Simulation summary

Compound & Symmetry & System & Theory & Remark & Density of states within about 0.4 eV of the Fermi level [states/eV per atom] \\
\hline
C7 Ta5 Ti1 W1 & R3m & niobium at the tantalum position (site 5 of 5), 5% Nb & r2SCAN meta-GGA & doubtful: the cells may differ in a second way, such as a distortion that only some of them made, so their differences needn't come from the stated change & 0.308 \\
Hf2 Se8 Ta1 Ti1 & P2/m & antimony at the selenium position (site 2 of 4), 1 in 16 & rVV10 & - & 0.373 \\
YRh4B4 & P42/nmc & Ag substituting for Rh, 6.25% Ag & HSE06 hybrid DFT & - & 0.286 \\
HgSb2 & P-3m1 & - & TM & - & 0.358 \\